First-principles data

With HSE, we obtain for orthorhombic Sn2Cs2Cl5I (Amm2) a formation energy of -1.44 eV/atom. With HSE, we obtain for tetragonal WBaO4 (I4_1/amd) a formation energy of -2.67 eV/atom. Measurements on WBaO4 (I41/a) find a formation enthalpy of -402 kcal/mol (298 K). Calculations on Y2CuPt (Fm-3m) with GGA-PBEsol yield a formation energy of -0.72 eV/atom. With HSE06+D3(BJ), we obtain for monoclinic Ag7CuS4 (Cm) a formation energy of -0.08 eV/atom. With HSE, we obtain for Lu3GeSe2 (Immm) a formation energy of -1.63 eV/atom. With r²SCAN, we obtain for tetragonal ZnVNb2 (P4/mmm) a formation energy of -0.03 eV/atom. With MACE-MPA-0 (machine-learned potential), we obtain for trigonal HfTa2Si3C6 (P3m1) a formation energy of -0.04 eV/atom. With r²SCAN, we obtain for Ru4Ni2Al5Ga (I4/mmm) a formation energy of -0.67 eV/atom.